First-principles data

When a single Cu adatom at an A-type step on Cu(111) with Zn in every other edge site is calculated with transition-state theory on PBEsol with r²SCAN+rVV10's prefactor (remark: the same calculation in r2SCAN+rVV10 missed its lab check on barriers; the added element's arrangement is assumed; only a scale, as the barrier is under 3 kT), the adatom jump rate per path on the terrace at 25 °C is 1.9e+11 s⁻¹, the adatom jump rate per path on the terrace at 100 °C is 3.1e+11 s⁻¹, the adatom jump rate per path on the terrace at 250 °C is 5.2e+11 s⁻¹ and the adatom jump rate per path on the terrace at 400 °C is 7e+11 s⁻¹.
When stepped Mo(110) with a single Mo adatom and a close-packed step having Ru at every second edge position is calculated with transition-state theory on PBEsol with r²SCAN+rVV10's prefactor (remark: the same calculation in r2SCAN+rVV10 missed its lab check on barriers; the added element's arrangement is assumed), the adatom jump rate per path on the terrace at 25 °C is 0.78 s⁻¹, the adatom jump rate per path on the terrace at 100 °C is 250 s⁻¹, the adatom jump rate per path on the terrace at 250 °C is 170000 s⁻¹ and the adatom jump rate per path on the terrace at 400 °C is 6.6e+06 s⁻¹.
We ran transition-state theory on PBEsol on a single Rh adatom at an A-type step on Rh(111) with Al in every other edge site (remark: the same calculation in r2SCAN+rVV10 missed its lab check on barriers; the added element's arrangement is assumed; only a scale, as the barrier is under 3 kT) and found that its adatom jump rate per path on the terrace at 400 °C is 1.5e+11 s⁻¹.
When a single Ru adatom at an Cu-decorated B step of Ru(0001) (triangular microfacet, Cu in every third edge site) is calculated with transition-state theory on r²SCAN+rVV10 with PBEsol's prefactor (remark: this method missed its lab check on barriers; the program warned about an electronic state; functionals disagree on its spin; the slab's magnetism may be an artefact; the added element's arrangement is assumed), the adatom jump rate per path on the terrace at 25 °C is 220 s⁻¹, the adatom jump rate per path on the terrace at 100 °C is 25000 s⁻¹, the adatom jump rate per path on the terrace at 250 °C is 5.3e+06 s⁻¹ and the adatom jump rate per path on the terrace at 400 °C is 1e+08 s⁻¹.
We ran transition-state theory on RPBE on one Co adatom at the A step of Ni(111), the step with a square microfacet (remark: the same calculation in r2SCAN+rVV10 missed its lab check on barriers; only a scale, as the barrier is under 3 kT) and found that its adatom jump rate per path on the terrace at 100 °C is 1.3e+11 s⁻¹, its adatom jump rate per path on the terrace at 250 °C is 3e+11 s⁻¹ and its adatom jump rate per path on the terrace at 400 °C is 4.7e+11 s⁻¹.
We ran transition-state theory on PBEsol on a single Ir adatom at an A step (with a square microfacet), with Mn in every second site of its edge, of Ir(111) (remark: the same calculation in r2SCAN+rVV10 missed its lab check on barriers; the adatom is metastable, as it's lower once it enters or rearranges the surface; the added element's arrangement is assumed) and found that its adatom jump rate per path on the terrace at 25 °C is 91000 s⁻¹, its adatom jump rate per path on the terrace at 100 °C is 2.9e+06 s⁻¹, its adatom jump rate per path on the terrace at 250 °C is 1.5e+08 s⁻¹ and its adatom jump rate per path on the terrace at 400 °C is 1.4e+09 s⁻¹.
We ran transition-state theory on PBEsol with r²SCAN+rVV10's prefactor on a single Al adatom at a close-packed step of Al(100) (remark: the same calculation in r2SCAN+rVV10 missed its lab check on barriers) and found that its adatom jump rate per path on the terrace at 25 °C is 1700 s⁻¹, its adatom jump rate per path on the terrace at 100 °C is 150000 s⁻¹, its adatom jump rate per path on the terrace at 250 °C is 2.4e+07 s⁻¹ and its adatom jump rate per path on the terrace at 400 °C is 4.2e+08 s⁻¹.
We ran transition-state theory on r²SCAN+rVV10 with RPBE's prefactor on Al/Co(0001) (single adatom, B step, triangular microfacet) (remark: this method missed its lab check on barriers) and found that its adatom jump rate per path on the terrace at 25 °C is 1.2e+10 s⁻¹ and its adatom jump rate per path on the terrace at 100 °C is 3.5e+10 s⁻¹.